VTiO4 (space group P21/m, No. 11), (0 1 0) slab, 5.5 Å thick film by DFT (PBEsol) → electron affinity 4.85 eV
YMoN3 (space group P21/m), (110) surface, 8.9 Å film by hybrid DFT (HSE06) → electron affinity 3.58 eV
Cd2HgS3 (space group Cmc21), (100) surface, 12.4 Å film by PBEsol+D3 → electron affinity 4.52 eV
AgNa4Cl5 (space group R-3m, No. 166), (11-20) slab, 4.0 Å thick film by HSE12 → electron affinity 1.99 eV
Zn2CdS2Te (space group P3m1, No. 156), (11-20) slab, 10.2 Å thick film by HISS → electron affinity 3.56 eV
Zn2MgN2 (space group P-3m1, No. 164), (11-20) slab, 9.9 Å thick film by HISS → electron affinity 3.09 eV
YRuO3 (space group Pnma), (100) surface, 5.8 Å film by vdW-DF-C09 (remark: doubtful) → electron affinity 4.31 eV
AuKBr3 (space group C2/m, No. 12), (1 0 0) slab, 5.4 Å thick film by DFT (r2SCAN) → electron affinity 4.86 eV
TlBr (space group P63/mmc, No. 194), (11-20) slab, 11.2 Å thick film by TASK → electron affinity 1.52 eV
InLiK2As2 (space group Cmce, No. 64), (1 1 0) slab, 9.9 Å thick film by optPBE-vdW → electron affinity 3.00 eV
PbTe2 (space group Pa-3), (001) surface, 15.3 Å film by hybrid DFT (HSE06) → electron affinity 3.56 eV
Pd2CrO6, neutral O vacancy (VO) (next to 1 Cr and 2 Pd) in a sheet, 27-atom simulation cell by hybrid DFT (HSE06) → electron affinity 7.02 eV